r2SCAN predicts that BaAlSi4O3N5 in Cmc21 has a phonon free energy at 50 K of 100 meV/atom, a phonon free energy at 100 K of 98 meV/atom, a phonon free energy at 200 K of 92 meV/atom, a phonon free energy at 298 K of 80 meV/atom, a phonon free energy at 600 K of 15 meV/atom and a phonon free energy at 1000 K of -122 meV/atom.
r2SCAN predicts that Ca2PtO4 in Cmmm has a phonon free energy at 50 K of 64 meV/atom, a phonon free energy at 100 K of 63 meV/atom, a phonon free energy at 200 K of 54 meV/atom, a phonon free energy at 298 K of 39 meV/atom, a phonon free energy at 600 K of -46 meV/atom and a phonon free energy at 1000 K of -214 meV/atom.
r2SCAN+U predicts that NiFeTa4O12 in Cmmm has a phonon free energy at 50 K of 67 meV/atom, a phonon free energy at 100 K of 65 meV/atom, a phonon free energy at 200 K of 56 meV/atom, a phonon free energy at 298 K of 39 meV/atom, a phonon free energy at 600 K of -48 meV/atom and a phonon free energy at 1000 K of -218 meV/atom.
r2SCAN predicts that Ti(SO4)2 in R3 has a phonon free energy at 50 K of 96 meV/atom, a phonon free energy at 100 K of 94 meV/atom, a phonon free energy at 200 K of 86 meV/atom, a phonon free energy at 298 K of 71 meV/atom, a phonon free energy at 600 K of -4 meV/atom and a phonon free energy at 1000 K of -153 meV/atom.
r2SCAN predicts that YScO2S in P4mm has a phonon free energy at 50 K of 58 meV/atom, a phonon free energy at 100 K of 56 meV/atom, a phonon free energy at 200 K of 47 meV/atom, a phonon free energy at 298 K of 28 meV/atom, a phonon free energy at 600 K of -65 meV/atom and a phonon free energy at 1000 K of -245 meV/atom.
r2SCAN gives BaAl2Si2O8 in P21/c a phonon free energy at 50 K of 91 meV/atom, a phonon free energy at 100 K of 89 meV/atom, a phonon free energy at 200 K of 81 meV/atom, a phonon free energy at 298 K of 67 meV/atom, a phonon free energy at 600 K of -6 meV/atom and a phonon free energy at 1000 K of -156 meV/atom.
r2SCAN+U predicts that α-CrPO4-type SrCo2Fe(PO4)3 has a phonon free energy at 50 K of 86 meV/atom, a phonon free energy at 100 K of 85 meV/atom, a phonon free energy at 200 K of 78 meV/atom, a phonon free energy at 298 K of 64 meV/atom, a phonon free energy at 600 K of -11 meV/atom and a phonon free energy at 1000 K of -163 meV/atom.
r2SCAN+rVV10 predicts that K2SmP2S7 in C2 has a phonon free energy at 50 K of 43 meV/atom, a phonon free energy at 100 K of 39 meV/atom, a phonon free energy at 200 K of 21 meV/atom, a phonon free energy at 298 K of -7 meV/atom, a phonon free energy at 600 K of -131 meV/atom and a phonon free energy at 1000 K of -354 meV/atom.
r2SCAN predicts that CsPr(SO4)2 in Pnna has a phonon free energy at 50 K of 86 meV/atom, a phonon free energy at 100 K of 83 meV/atom, a phonon free energy at 200 K of 71 meV/atom, a phonon free energy at 298 K of 53 meV/atom, a phonon free energy at 600 K of -37 meV/atom and a phonon free energy at 1000 K of -208 meV/atom.
r2SCAN gives ZnP3O9 in Cc a phonon free energy at 50 K of 91 meV/atom, a phonon free energy at 100 K of 90 meV/atom, a phonon free energy at 200 K of 81 meV/atom, a phonon free energy at 298 K of 66 meV/atom, a phonon free energy at 600 K of -11 meV/atom and a phonon free energy at 1000 K of -164 meV/atom.
r2SCAN+U predicts that Co2Te3O8 in C2/c has a phonon free energy at 50 K of 62 meV/atom, a phonon free energy at 100 K of 60 meV/atom, a phonon free energy at 200 K of 49 meV/atom, a phonon free energy at 298 K of 30 meV/atom, a phonon free energy at 600 K of -65 meV/atom and a phonon free energy at 1000 K of -246 meV/atom.
r2SCAN predicts that Cd3BeS4 in P-43m has a phonon free energy at 50 K of 40 meV/atom, a phonon free energy at 100 K of 36 meV/atom, a phonon free energy at 200 K of 18 meV/atom, a phonon free energy at 298 K of -9 meV/atom, a phonon free energy at 600 K of -134 meV/atom and a phonon free energy at 1000 K of -359 meV/atom.
r2SCAN predicts that CuInO(PO4) in Pnma has a phonon free energy at 50 K of 81 meV/atom, a phonon free energy at 100 K of 80 meV/atom, a phonon free energy at 200 K of 71 meV/atom, a phonon free energy at 298 K of 55 meV/atom, a phonon free energy at 600 K of -26 meV/atom and a phonon free energy at 1000 K of -186 meV/atom.
r2SCAN predicts that Co6Al5Si in Cmmm has a phonon free energy at 50 K of 52 meV/atom, a phonon free energy at 100 K of 51 meV/atom, a phonon free energy at 200 K of 43 meV/atom, a phonon free energy at 298 K of 25 meV/atom, a phonon free energy at 600 K of -67 meV/atom and a phonon free energy at 1000 K of -247 meV/atom.
r2SCAN gives CuCdF4 in I4/mcm a phonon free energy at 50 K of 47 meV/atom, a phonon free energy at 100 K of 44 meV/atom, a phonon free energy at 200 K of 31 meV/atom, a phonon free energy at 298 K of 8 meV/atom, a phonon free energy at 600 K of -101 meV/atom and a phonon free energy at 1000 K of -303 meV/atom.
r2SCAN predicts that gadolinium disilicate (Gd2Si2O7) in P21/c has a phonon free energy at 50 K of 82 meV/atom, a phonon free energy at 100 K of 81 meV/atom, a phonon free energy at 200 K of 73 meV/atom, a phonon free energy at 298 K of 58 meV/atom, a phonon free energy at 600 K of -21 meV/atom and a phonon free energy at 1000 K of -177 meV/atom.